DFT results

When W2MoNiB3 (Cmcm, No. 63) is calculated with DFT (r2SCAN), the real part ε1 of the complex permittivity for 633 nm light is 2.8 and the imaginary part of the dielectric function at 633 nm is 29.
When Fr3K2AgSb2 (R-3m, No. 166) is calculated with r2SCAN+rVV10, the E(VB) − E(VB−1) is 0.00 eV.